tetragonal Zr2AuAg (110) (space group P4/mmm, #123), t_film = 4.3 Å | DFT (PBEsol) | density of states N(E) averaged over approximately EF ± 0.2 eV 1.608 states/eV per atom
rhombohedral Ni3Cu2 (space group R-3m, #166) | DFT (PBEsol) | density of states N(E) averaged over approximately EF ± 0.2 eV 1.130 states/eV per atom | spin polarization near the Fermi level -65.17 % | maximum atom-resolved spin moment 0.642 μ_B
trigonal KCaSbI6 (space group P312, #149) | EV93 | theoretical smallest valence-to-conduction band gap at the same k-point 2.754 eV
trigonal CdHgZnTe3 (11-20) (space group P3m1, #156), t_film = 6.7 Å | DFT (PBEsol) | VBM depth below vacuum 5.14 eV